We ran DFT (r2SCAN) on La at the coincidence interface of Cu(111) with bcc Ta(110) (substituting on the most compressed Cu site, one solute atom per 0.78 nm², matched at 14:10 surface cells, rotated by 10.2°, Ta strained by 3.1% and -2.7%) (remark: not checked against measurements; an idealized interface, with no sites tried inside the Ta) and found that its segregation energy relative to a substitutional site in bulk Cu (negative = favorable segregation) is 0.20 eV. We ran rev-vdW-DF2//r²SCAN+rVV10 on the reaction 1/2 Br2(g) → Br(surface) on clean Mo(100) surface after uptake of 2.5 Br atoms/nm² (0.79 nm² cell) (remark: r2SCAN+rVV10 missed its lab check; r2SCAN+rVV10's magnetism here may be an artefact) and found that its coverage-averaged reaction energy, 0 → this coverage is -3.04 eV and its coverage-averaged reaction energy, 1.3 nm⁻² → this coverage is -3.12 eV. We ran r²SCAN+rVV10 on HfCp(NMe2)3 adsorbed on bare Rh(111) (coverage 1.01 per nm², intact) (remark: partly dissociated, with a bond stretched by over 18%) and found that its shortest bond from adsorbate Hf to surface Rh is 2.62 angstrom, its shortest bond from adsorbate C to surface Rh is 2.05 angstrom, its largest change in Hf–C bond distance upon adsorption is 2.435 angstrom, its largest-magnitude change in C-C bond length on adsorption (signed) is 0.098 angstrom and its largest change in Hf–N bond distance upon adsorption is 0.093 angstrom. We ran r²SCAN on HSE06 geometries on a W dopant on a Hf site paired with an Y dopant on a Hf site in ordered Hf0.5Zr0.5O2 [Pc] (polar orthorhombic phase, Hf and Zr in alternate (001) planes, charge -1, spin 1, about C1 symmetry, nucleus: W with 7 O at 2.03 to 2.29 Å, part of the defect and with the most spin) and found that its ∫(ρ↑ − ρ↓) dV over the atom's Voronoi cell is 1.470 electrons.